Calculated properties

Calculations on the (100) surface of YPt5Al2 (space group I4/mmm) (4.1 Å film) with MACE-MPA-0 (machine-learned potential) yield a γ_surf of 1.44 J m⁻².
With GGA-PBEsol, we obtain for UReB4 (space group Cmmm) a DOS within ~0.4 eV of EF of 0.709 states/eV per atom.
Calculations on the (010) surface of LiC2HO2 (space group P-1) (9.4 Å film) with HISS yield a calculated smallest valence-to-conduction band gap at the same k-point of 5.365 eV.
Calculations on Mg replacing Ni (Mg_Ni) in infinite-layer NiLaO2 (1 of 8 replaced) with r²SCAN yield an a-axis lattice constant of 3.962 angstrom, a unit-cell parameter c of 3.366 angstrom, an average distance from the impurity site to the 4 nearest atoms of 1.971 angstrom and a per-atom volume change ΔV/V0 of 0.580 %.
Calculations on Pb replacing Al (Pb_Al) (next to 4 Ag and 8 Al) in monoclinic Al5Ag6 (space group Cm) (1 of 15 replaced) with r2SCAN+SOC (remark: doubtful: it includes the strain energy of another functional's geometry) yield a substitution energy of 1.33 eV.
Calculations on a (010)-oriented orthorhombic CoFe3Mn surface (space group Imm2) (5.2 Å thin film) with HSEsol (remark: doubtful: the result may owe much to the strain of another method's geometry) yield a total magnetic moment per atom of 2.91 μB per atom.
Calculations on a (100)-oriented tetragonal CdRb2Cl2Br2 surface (space group I4/mmm) (10.4 Å thin film) with HSE yield a γ_surf of 0.15 J m⁻².
With PET-MAD-S 1.6 (machine-learned potential), we obtain for a (010)-oriented monoclinic AlY4Cl5 surface (space group C2/m) (7.5 Å thin film) a γ_surf of 0.82 J m⁻².
Calculations on a (11-20)-oriented trigonal CuYSe2 surface (space group P3m1) (4.0 Å thin film) with AM05 yield an ionization energy of 5.05 eV.
Calculations on a neutral Cr vacancy (V_Cr) in tetragonal PtCrMo2N (space group P4/mmm) (30-site supercell) with r²SCAN (remark: doubtful) yield a mean outward displacement of first-shell atoms from the defect site of -0.192 angstrom and a greatest distance moved by any host atom of 0.192 angstrom.
Calculations on Ag2Cd4Tl2S7Cl (space group Cm) (far pair) with r2SCAN+D4 yield a calculated widest gap in the density of states around EF of 0.762 eV and a calculated E_LUMO − E_HOMO of 0.193 eV.
With HSE, we obtain for Sb replacing Sc (Sb_Sc) in trigonal discandium carbide (space group P-3m1) (1 of 18 replaced) a substitution energy of 1.92 eV.